Simulation summary

* aqueous species Cu(C4H4NO2)(H2O)4⁺, square pyramidal, doublet, ligand bound by 1 amide N; ligand, in any protonation state: succinimidate: ωB97M-V/SMD//B3LYP-D4 with no outer waters Wiberg bond order from Cu to the ligand's amide N 0.28, WBI_min(Cu–OH2) 0.07, max. WBI(Cu–OH2) 0.20